MgCd$_2$Zn$_2$O$_5$ (No. 160), under biaxial strain of +1% in the (10$\bar{1}$0) plane by r2SCAN => volume 13.6 Å³/atom
Ni$_2$PtAg$_3$Bi$_6$ (No. 148), under biaxial strain of +1% in the (0001) plane by PBEsol => lowest optical phonon at the zone centre (negative if imaginary) 53.83 cm⁻¹